At the DD-PBE0 on HSE06 geometries level, a silicon substitutional on lanthanum (Si_La) in hexagonal La2O3 in P-3m1 (charge 0, spin 1/2, about Cs symmetry, nucleus: La with 7 O at 2.33 to 2.84 Å, 3.8 Å from the atom with the most spin) (remark: hardly checked against measurements for such a metal; this charge is never the stable one; probably depends on the cell's size; the orbital term is left out, and may be large; the isotropic part lacks core polarization) shows an isotropic hyperfine constant a_iso of ¹³⁹La of 60.6 MHz and an anisotropic ¹³⁹La hyperfine coupling constant b (A∥ = a + 2b) of 5.09 MHz.